Within SOGGA11, Ag$_3$K$_3$SbAs (space group R3m, no. 160) is found to have a calculated minimum direct energy gap of 1.380 eV.
Within HLE17, magnesium beryllium mercury telluride (MgBeHg$_2$Te$_4$) (space group P3m1, no. 156) is found to have a calculated band gap E$_g$ of 0.76 eV.